Calculated properties

Crystal & Symmetry & System & Functional & ⟨vF⟩ [×10⁵ m/s] \\
\hline
CuNbTe2 & P21/m, No. 11 & DFT-r2SCAN optimised structure, b0 < a0 < c0 & r2SCAN with spin–orbit coupling & 3.12 \\